With r²SCAN with HSE06 band edges, we obtain for C_N in BaMg3N4Ti in Cm, No. 8 (site 2a at 0.62 0 0.37) a zero phonon line (electron capture at charge 0) of 2.07 eV, a relaxation energy (electron capture at charge 0) of 0.51 eV, a mean phonon energy (electron capture at charge 0) of 62 meV, a lower bound on the Huang Rhys factor (electron capture at charge 0) of 8.3, a classical barrier to nonradiative capture (electron capture at charge 0) of 1.18 eV and an emission peak if radiative (electron capture at charge 0) of 1.56 eV. With r²SCAN, we obtain for V_O (q = 0) in corundum-type Mg4O9Ta2 (site 6f at 0.29 0 0.25, O-rich) a unrelaxed formation energy of 6.52 eV and a change of net moment of 0.0 μB. With HSE, we obtain for N_O in yttrium metaborate (YB3O6) in Ibam, No. 72 (site 16k at 0.15 0.4 0.15) a transition level above valence band (0/-1) of 2.92 eV and a transition level below conduction band (0/-1) of 4.01 eV. Calculations on the AlCr3S8V(12-32) surface in R3m, No. 160 (terminated by CrS2 (out of CrVS4) over CrS2 (out of Cr2S3) and Al, from the bulk band edges) with HSE yield an ionization potential of 6.47 eV. Calculations on the La2S5Zr(100) surface in Pnma, No. 62 (terminated by S over S and 2 La, from the bulk band edges) with HSE yield an electron affinity of 3.14 eV. With r²SCAN+rVV10 with HSE06 band edges, we obtain for F on S's site in Hg3CdS4 in Pmn21 (site 2a at 0 0.83 0.13, in the growth that favours it most) a formation energy with Fermi level at valence band top (charge +1) of 0.07 eV, a formation energy with Fermi level at valence band top (charge 0) of 0.95 eV and a formation energy with Fermi level at valence band top (charge -1) of 2.28 eV. Calculations on diffusion of the B_Si-V_Si complex in carborundum (SiC) in P63mc, No. 186 (4H, q=-2, unpaired electrons: 3) with HSE yield a migration barrier (within the (0 0 1) plane) of 3.48 eV and a top of the highest hop in which the guest moves of 3.48 eV. Calculations on Zn_i in MgSe4Zn3 in P-43m, No. 215 with r²SCAN with HSE06 band edges (remark: further charges may be stable) yield a zero phonon line (hole capture at charge 0) of 1.97 eV, a relaxation energy (hole capture at charge 0) of 0.32 eV, an emission peak if radiative (hole capture at charge 0) of 1.65 eV and an emission width at 300 K (hole capture at charge 0) of 0.32 eV. With r²SCAN, we obtain for the (001) facet of strontium magnesium molybdenum oxide (Sr2MgMoO6) in I4/m, No. 87 (terminated by Sr2O2 over MgMoO4, from the bulk band edges) an ionization potential of 4.74 eV. With r²SCAN with HSE06 band edges, we obtain for K_Ba in AgBaFS in P4/nmm, No. 129 (in the growth that favours it most) a formation energy with Fermi level at valence band top (charge 0) of 0.97 eV and a formation energy with Fermi level at valence band top (charge -1) of 1.04 eV. With r²SCAN with HSE06 band edges, we obtain for N_S in 3R β-copper thiocyanate (in equilibrium with the phases into which the crystal would decompose) a formation energy with Fermi level at valence band top (charge 0) of 0.60 eV and a formation energy with Fermi level at valence band top (charge -1) of 1.49 eV. With HSE, we obtain for the (001) surface of Ag2CuPSe4 in I-4 (ending in Cu (out of AgCu) over 2 Se, from the bulk band edges) an ionization potential of 5.52 eV. Calculations on V_O (q = 0) in potassium nitrite (KNO2) in Cm, No. 8 (O-rich) with r²SCAN yield a unrelaxed formation energy of 2.62 eV and a change of net moment of 2 μB. With r²SCAN, we obtain for N on O's site next to N on O's site in β-Ga2O3 in C2/m a lowest energy found relative to the nearest pair (charge -2, 4.14 Å apart) of -0.16 eV. Calculations on H_i in epsilon-bismuth trioxide in Pccn, No. 56 (in the growth that favours it most) with r²SCAN with HSE06 band edges yield a formation energy with Fermi level at valence band top (charge +1) of -1.42 eV and a formation energy with Fermi level at valence band top (charge -1) of 4.05 eV. With r²SCAN+rVV10, we obtain for AlBa2Pd in R3m, No. 160 a theoretical band gap of 0.00 eV. With r²SCAN+rVV10, we obtain for SnTe4V in C2/m, No. 12 a layer thickness between outermost nuclei of 3.55 Å, a layer spacing in the crystal of 6.43 Å and a shortest contact between layers of 3.81 Å. Calculations on BaInGa in C2/m with r²SCAN yield a nearest neighbours (Ga–Ga) of 2.71 Å, a nearest neighbours (In–Ga) of 2.95 Å and a nearest neighbours (Ba–Ga) of 3.42 Å. Calculations on a neutral Zn vacancy in ZnBe3O4 in I-42m (Zn-rich) with r²SCAN yield a unrelaxed formation energy of 6.30 eV and a change of net moment of 2 μB. With r²SCAN, we obtain for the (110) surface of Ca3Al2P4 in C2/c (ending in AlP over Ca, from the bulk band edges) an electron affinity of 2.56 eV. Calculations on O_i in scandium oxysulphide (Sc2O2S) in P63/mmc, No. 194 with r²SCAN with HSE06 band edges (remark: further charges may be stable) yield a transition level above valence band (0/-2) of 1.32 eV and a transition level below conduction band (0/-2) of 1.87 eV. Calculations on the (10-14) facet of ferric sulphate (Fe2(SO4)3) in R-3, No. 148 (terminated by O over Fe2O3) with r²SCAN+U yield an outer atoms move out from slab middle (O) of 0.10 Å. Calculations on Sr_Ti in strontium titanium oxide (SrTiO3) in P4mm, No. 99 (in the growth that favours it most) with r²SCAN with HSE06 band edges (remark: further charges may be stable; By its imaginary polar vibration the perfect crystal would distort at 0 K, and these numbers are for the undistorted form) yield a formation energy with Fermi level in mid gap of 3.35 eV. With r²SCAN with HSE06 band edges, we obtain for V_Ca in dicalcium stannate (Ca2SnO4) in Pbam, No. 55 (in the growth that favours it most) (remark: further charges may be stable) a formation energy with Fermi level at valence band top (charge +4) of 3.36 eV, a formation energy with Fermi level at valence band top (charge +2) of 2.62 eV, a formation energy with Fermi level at valence band top (charge +1) of 3.46 eV, a formation energy with Fermi level at valence band top (charge 0) of 4.68 eV, a formation energy with Fermi level at valence band top (charge -1) of 5.10 eV and a formation energy with Fermi level at valence band top (charge -2) of 6.74 eV.